DFT results

According to r2SCAN+rVV10, tetragonal Ti2SiSbTe2 (space group P-4m2, #115) (on the lattice of Ti2SiAsTe2) has a N(E) within ~0.2 eV of EF of 0.406 states/eV per atom. According to PBEsol+D3, tetragonal HgSnBi (space group I4mm, #107) (remark: doubtful: it relaxed to a cell whose proportions differ from the given one's by over 8%) has a N(E) within ~0.2 eV of EF of 0.510 states/eV per atom and a Fermi velocity averaged over the Fermi surface of 10.43 10⁵ m/s. When unstrained CoFe (ordered CsCl type, Pm-3m) is measured, the ordered moment is 3.05 μB (for Fe, approximate). At the DFT-LDA level, orthorhombic CoFe (space group Cmme, #67) (+3.38% shear strain between [010] and [100]) shows a N(E) within ~0.2 eV of EF of 1.294 states/eV per atom, a Fermi velocity averaged over the Fermi surface of 2.526 10⁵ m/s, a degree of spin polarisation around EF of -49.84 % and a maximum atom-resolved spin moment of 2.321 μB. At the DFT (r2SCAN) level, Cr3Si-type Nb3Si (+2.4% uniaxial strain along [001], other dimensions held) shows a N(E) within ~0.2 eV of EF of 1.182 states/eV per atom and an axial stress under uniaxial loading (tensile positive) of 5.849 GPa. At the DFT (r2SCAN) level, YAuAg (space group I4mm) shows a N(E) within ~0.2 eV of EF of 0.354 states/eV per atom and a Fermi velocity averaged over the Fermi surface of 6.473 10⁵ m/s. According to HSE03, La2Rh4FeSb3 (space group P-4m2) has a N(E) within ~0.2 eV of EF of 0.393 states/eV per atom, a degree of spin polarisation around EF of -30.87 % and a maximum atom-resolved spin moment of 3.475 μB. According to DFT-LDA, orthorhombic Ta5Pb (space group Cmmm, #65) has a N(E) within ~0.2 eV of EF of 0.754 states/eV per atom. According to DFT (r2SCAN), hexagonal Zr6PtAl2 (space group P-62m, #189) has a N(E) within ~0.2 eV of EF of 0.997 states/eV per atom. According to DFT (PBEsol), tetragonal Zn2InSb2 (space group I4/mmm, #139) has a N(E) within ~0.2 eV of EF of 0.346 states/eV per atom and an energy relative to the P-3m1 phase of 37.55 meV atom⁻¹. According to hybrid DFT (HSE06), orthorhombic ZrNb2Pt (space group Ama2, #40) (at 6 GPa) has a N(E) within ~0.2 eV of EF of 0.416 states/eV per atom. According to rev-vdW-DF2, trigonal Ti2PtS6 (space group P-3m1, #164) has a N(E) within ~0.2 eV of EF of 0.170 states/eV per atom, a modulus of rigidity (Hill average) of 30.74 GPa, an isotropic Young's modulus in the Voigt–Reuss–Hill (VRH) scheme of 74.54 GPa, a C11 of 150.7 GPa, a C12 of 38.52 GPa and a C13 of 16.21 GPa. According to DFT (PBEsol), trigonal Ga4NAs3 (space group P3m1, #156) has a N(E) within ~0.2 eV of EF of 0.084 states/eV per atom.